First-principles data

| crystal | symmetry | system | theory | calculated widest gap in the density of states around EF [eV] | calculated energy of the lowest unoccupied state relative to the highest occupied state [eV] |
|---|---|---|---|---|---|
| Al1 Ga1 S2 Se1 | Cm | - | r2SCAN+D3(BJ)-ATM | 2.453 | 2.453 |
| Al2 B1 In1 P4 | C2 | gallium-on-boron substitution, on 1 of 6 sublattice sites | PBE0 | 2.013 | 2.013 |